DFT results

formula, system, functional, remark, Ru-C bond length in the transition state (breaking bond) [Å], modulus of the imaginary harmonic frequency of the transition structure on a rigid slab [cm-1], "Q_ads^TS (Bader, net) [e]", ZPE difference between transition state and initial state [eV]
reaction Ru(C2H5)Cp(CO)2* → Ru(C2H5)(CO)2* + (Cp)* on Ru(0001) precovered with 5.0 O per nm², 1.59 nm² of surface per periodic cell, rev-vdW-DF2, "the barrier may be too high, as the path starts above the reactants' lowest state; DFT didn't follow the whole path", 2.22, 28, -0.77, -0.07